Computed values

crystal	space group	functional	result
CsCuCmS3	Cmcm	r²SCAN+rVV10	total magnetic moment 6 μB per formula unit; saturation magnetisation μ_0M_s 0.44 T; spin polarisation P(EF) 100 %
Cm6OsBr10	P-1	r²SCAN+rVV10	total magnetic moment 0.00 μB per formula unit
Cm3P2S	Immm	r2SCAN meta-GGA	total magnetic moment 0.00 μB per formula unit
Fr2KCmF6	I4/m	r2SCAN meta-GGA	total magnetic moment 7 μB per formula unit; saturation magnetisation μ_0M_s 0.36 T
CmPN2	C2/c	r2SCAN meta-GGA	total magnetic moment 0.00 μB per formula unit
Sr2MnCmO6	P2_1/c	r²SCAN+U	total magnetic moment 9 μB per formula unit; saturation magnetisation μ_0M_s 0.79 T; spin polarisation P(EF) 100 %
RaCuCmO2(BO3)	P4bm	r²SCAN+U	total magnetic moment 0.00 μB per formula unit
Cm2PoS2	P-3m1	r²SCAN+rVV10	total magnetic moment 0.00 μB per formula unit
Ba4CmIr3O12	C2/m	r2SCAN meta-GGA	total magnetic moment 0.00 μB per formula unit
SrCrCmZrO6	R3m	r²SCAN+U	total magnetic moment 0.00 μB per formula unit
Cs2CuCmBr6	Fm-3m	r²SCAN+rVV10	total magnetic moment 0.00 μB per formula unit
LaCmCl6	P-6	r²SCAN+rVV10	total magnetic moment 0.00 μB per formula unit
FrCuCm2S4	Cmcm	r²SCAN+rVV10	total magnetic moment 0.00 μB per formula unit
Ba2Cu2CmNbO8	P4/mmm	r²SCAN+U	total magnetic moment 0.00 μB per formula unit
CmSi3N5	P2_12_12_1	r2SCAN meta-GGA	total magnetic moment 0.00 μB per formula unit
AmCm4O10	R-3m	r2SCAN meta-GGA	total magnetic moment 29 μB per formula unit; saturation magnetisation μ_0M_s 1.70 T; spin polarisation P(EF) 100 %
BiCmRu2O7	Imma	r2SCAN meta-GGA	total magnetic moment 0.00 μB per formula unit; spin polarisation P(EF) -35 %
NaBaFeCmO6	F-43m	r²SCAN+U	total magnetic moment 9 μB per formula unit; saturation magnetisation μ_0M_s 0.78 T; spin polarisation P(EF) 100 %
Cm2H4Te	R-3m	r2SCAN meta-GGA	total magnetic moment 0.00 μB per formula unit
PaCm4O10	I4/mmm	r2SCAN meta-GGA	total magnetic moment 25 μB per formula unit; saturation magnetisation μ_0M_s 1.45 T; spin polarisation P(EF) 100 %
CmPSe4	P-1	r²SCAN+rVV10	total magnetic moment 0.00 μB per formula unit
YCm5N6	C2/m	r2SCAN meta-GGA	total magnetic moment 34.98 μB per formula unit; saturation magnetisation μ_0M_s 2.16 T; spin polarisation P(EF) 61 %
Cm5O4(SeO3)2Br3	C2/m	r2SCAN meta-GGA	total magnetic moment 0.00 μB per formula unit
AlCmO3	R-3c	r2SCAN meta-GGA	total magnetic moment 0.00 μB per formula unit
CmCl5	P-1	r²SCAN+rVV10	total magnetic moment 0.00 μB per formula unit
BiCmBr6	C2	r²SCAN+rVV10	total magnetic moment 7 μB per formula unit; saturation magnetisation μ_0M_s 0.29 T
Cm2TeI2	R-3m	r²SCAN+rVV10	total magnetic moment 0.00 μB per formula unit
Th2CmO6	P-3m1	r2SCAN meta-GGA	total magnetic moment 6 μB per formula unit; saturation magnetisation μ_0M_s 0.55 T; spin polarisation P(EF) 100 %
Fr2AgCmBr6	Fm-3m	r²SCAN+rVV10	total magnetic moment 0.00 μB per formula unit
PdCm2O4	Cmce	r2SCAN meta-GGA	total magnetic moment 0.00 μB per formula unit
Ca4CmO(BO3)3	Cm	r2SCAN meta-GGA	total magnetic moment 0.00 μB per formula unit
Ra2MnCmO6	Fm-3m	r²SCAN+U	total magnetic moment 9 μB per formula unit; saturation magnetisation μ_0M_s 0.71 T; spin polarisation P(EF) 100 %